Calculations on β-SrCN2 with r²SCAN yield an electronic dielectric constant of 3.02, an ε0 − ε∞ of 4.28, an index of refraction of 1.74, an optical birefringence of 0.409, a sub-bandgap reflectance of 0.072 and an αe of 6.60 Å³ per formula unit. With r2SCAN and HSE06, we obtain for Er2Cu2O5 in Pna21 an electronic dielectric constant of 4.00, an ε0 − ε∞ of 8.06, an index of refraction of 2.00, an optical birefringence of 0.108, a sub-bandgap reflectance of 0.111 and an αe of 13.6 Å³ per formula unit. Calculations on MgHfIrAl in F-43m with r²SCAN yield an electronic dielectric constant of 16.4, an ε0 − ε∞ of 16.8, an index of refraction of 4.05, an optical birefringence of 0.000, a sub-bandgap reflectance of 0.365 and an αe of 13.0 Å³ per formula unit. With HSE06, we obtain for Cu2Al2Se3S in C2 an electronic dielectric constant of 6.14, an index of refraction of 2.48, an optical birefringence of 0.026, a sub-bandgap reflectance of 0.181 and an αe of 25.0 Å³ per formula unit. With r²SCAN, we obtain for BaCuP in P-6m2 an electronic dielectric constant of 11.3, an ε0 − ε∞ of 7.71, an index of refraction of 3.37, an optical birefringence of 0.517, a sub-bandgap reflectance of 0.294 and an αe of 12.9 Å³ per formula unit. Calculations on CaAl2Se2S2 in Cccm with r²SCAN yield an electronic dielectric constant of 4.89, an ε0 − ε∞ of 5.46, an index of refraction of 2.21, an optical birefringence of 0.175, a sub-bandgap reflectance of 0.142 and an αe of 22.4 Å³ per formula unit. Calculations on BaCaCoN2 in C2/m with HSE06 yield an electronic dielectric constant of 6.64, an index of refraction of 2.58, an optical birefringence of 0.551, a sub-bandgap reflectance of 0.194 and an αe of 14.9 Å³ per formula unit. With HSE06, we obtain for La3WO7 in P21/m an electronic dielectric constant of 4.63, an index of refraction of 2.15, an optical birefringence of 0.156, a sub-bandgap reflectance of 0.134 and an αe of 21.4 Å³ per formula unit. With HSE06, we obtain for nalipoite (NaLi2PO4) an electronic dielectric constant of 2.34, an index of refraction of 1.53, an optical birefringence of 0.006, a sub-bandgap reflectance of 0.044 and an αe of 6.17 Å³ per formula unit. Experiment gives it a refractive index of 1.533 (nalipoite, single crystal, at 589 nm, least principal value). Calculations on pseudowollastonite (CaSiO3) in C2/c with r²SCAN yield an electronic dielectric constant of 2.72, an ε0 − ε∞ of 6.44, an index of refraction of 1.65, an optical birefringence of 0.039, a sub-bandgap reflectance of 0.060 and an αe of 5.73 Å³ per formula unit. Experimentally, CaSiO3 (wollastonite, P-1) has a refractive index of 1.632 (at 589 nm, single listed value) and a size of the birefringence of 0.014 (single crystal, at 589 nm). Calculations on double perovskite La2MgPtO6 with HSE06 yield an electronic dielectric constant of 4.64, an index of refraction of 2.15, an optical birefringence of 0.030, a sub-bandgap reflectance of 0.134 and an αe of 16.3 Å³ per formula unit. With HSE06, we obtain for Na4SnO4 in P-1 an electronic dielectric constant of 2.64, an index of refraction of 1.62, an optical birefringence of 0.029, a sub-bandgap reflectance of 0.057 and an αe of 11.3 Å³ per formula unit. With r²SCAN, we obtain for BaTi6O13 in P-1 an electronic dielectric constant of 5.63, an ε0 − ε∞ of 40.5, an index of refraction of 2.37, an optical birefringence of 0.085, a sub-bandgap reflectance of 0.166 and an αe of 33.3 Å³ per formula unit. With r²SCAN, we obtain for Nb2O2(Se2O5)(SeO3)2 in Pc an electronic dielectric constant of 4.20, an ε0 − ε∞ of 11.1, an index of refraction of 2.05, an optical birefringence of 0.132, a sub-bandgap reflectance of 0.118 and an αe of 34.1 Å³ per formula unit. With r2SCAN+U, we obtain for Mg2NiO4 in Imma an electronic dielectric constant of 5.40, an ε0 − ε∞ of 4.42, an index of refraction of 2.32, an optical birefringence of 0.630, a sub-bandgap reflectance of 0.159 and an αe of 9.96 Å³ per formula unit. Calculations on claudetite II (As2O3) with r2SCAN and r2SCAN+rVV10 yield an electronic dielectric constant of 3.67, an ε0 − ε∞ of 3.58, an index of refraction of 1.92, an optical birefringence of 0.186, a sub-bandgap reflectance of 0.099 and an αe of 8.99 Å³ per formula unit. As measured, it has a refractive index of 1.92 (claudetite) and a size of the birefringence of 0.14 (claudetite, greatest minus least index). With HSE06, we obtain for MnAlF5 in Cmcm an electronic dielectric constant of 2.03, an index of refraction of 1.43, an optical birefringence of 0.017, a sub-bandgap reflectance of 0.031 and an αe of 5.17 Å³ per formula unit. Calculations on KNa3WO5 in C2/m with HSE06 yield an electronic dielectric constant of 2.66, an index of refraction of 1.63, an optical birefringence of 0.101, a sub-bandgap reflectance of 0.058 and an αe of 12.4 Å³ per formula unit. Calculations on MgF2 in I41/amd with r²SCAN yield an electronic dielectric constant of 1.86, an ε0 − ε∞ of 2.50, an index of refraction of 1.36, an optical birefringence of 0.009, a sub-bandgap reflectance of 0.024 and an αe of 1.91 Å³ per formula unit. Measurements on MgF2 (P42/mnm) find a refractive index of 1.39 (at 633 nm) and a size of the birefringence of 0.012 (single crystal, at 589.3 nm). Measurements on MgF2 (rutile, P42/mnm) find an electronic permittivity of 1.9. With r2SCAN and r2SCAN+rVV10, we obtain for CsYHgSe3 in Cmcm an electronic dielectric constant of 5.62, an ε0 − ε∞ of 6.94, an index of refraction of 2.37, an optical birefringence of 0.434, a sub-bandgap reflectance of 0.165 and an αe of 26.8 Å³ per formula unit. Calculations on SrMoF6 in R-3 with r2SCAN+U and HSE06 yield an electronic dielectric constant of 2.09, an ε0 − ε∞ of 3.68, an index of refraction of 1.45, an optical birefringence of 0.022, a sub-bandgap reflectance of 0.033 and an αe of 8.80 Å³ per formula unit. Calculations on MnTiV2O6 in P1 with r2SCAN+U and HSE06 yield an electronic dielectric constant of 5.44, an ε0 − ε∞ of 13.9, an index of refraction of 2.33, an optical birefringence of 0.116, a sub-bandgap reflectance of 0.160 and an αe of 15.0 Å³ per formula unit. With HSE06, we obtain for K3TcO2(CN)4 in P-1 an electronic dielectric constant of 2.42, an index of refraction of 1.55, an optical birefringence of 0.079, a sub-bandgap reflectance of 0.047 and an αe of 20.5 Å³ per formula unit. Calculations on RbMnP in P4/nmm with HSE06 yield an electronic dielectric constant of 6.46, an index of refraction of 2.54, an optical birefringence of 0.424, a sub-bandgap reflectance of 0.189 and an αe of 11.1 Å³ per formula unit. With HSE06, we obtain for pyrochlore Y2Ge2O7 in Fd-3m an electronic dielectric constant of 3.90, an index of refraction of 1.97, an optical birefringence of 0.000, a sub-bandgap reflectance of 0.107 and an αe of 14.3 Å³ per formula unit. In experiments on Y2Ge2O7 (P41212), the refractive index is 1.84. With r2SCAN and r2SCAN+rVV10, we obtain for SrYAgSe3 in Cmcm an electronic dielectric constant of 6.63, an ε0 − ε∞ of 9.52, an index of refraction of 2.57, an optical birefringence of 0.125, a sub-bandgap reflectance of 0.194 and an αe of 23.6 Å³ per formula unit. With HSE06, we obtain for Bi12FeO20 in I222 an electronic dielectric constant of 5.64, an index of refraction of 2.37, an optical birefringence of 0.045, a sub-bandgap reflectance of 0.166 and an αe of 77.0 Å³ per formula unit. Calculations on KYSiS4 in P21 with HSE06 yield an electronic dielectric constant of 4.11, an index of refraction of 2.03, an optical birefringence of 0.247, a sub-bandgap reflectance of 0.115 and an αe of 21.1 Å³ per formula unit. Calculations on Ge2TeSe in Pmc21 with r2SCAN and r2SCAN+rVV10 yield an electronic dielectric constant of 37.3, an ε0 − ε∞ of 120, an index of refraction of 6.10, an optical birefringence of 1.400, a sub-bandgap reflectance of 0.516 and an αe of 22.4 Å³ per formula unit. Calculations on AgCu2NbSe4 in P-42m with r2SCAN and r2SCAN+rVV10 yield an electronic dielectric constant of 6.59, an ε0 − ε∞ of 0.33, an index of refraction of 2.57, an optical birefringence of 0.145, a sub-bandgap reflectance of 0.193 and an αe of 29.9 Å³ per formula unit. Calculations on BiMo2O7(O3) in P21/m with HSE06 yield an electronic dielectric constant of 4.05, an index of refraction of 2.01, an optical birefringence of 0.269, a sub-bandgap reflectance of 0.113 and an αe of 22.0 Å³ per formula unit. With HSE06, we obtain for BaAu2GeSe2S2 in C2 an electronic dielectric constant of 6.31, an index of refraction of 2.51, an optical birefringence of 0.289, a sub-bandgap reflectance of 0.185 and an αe of 31.9 Å³ per formula unit.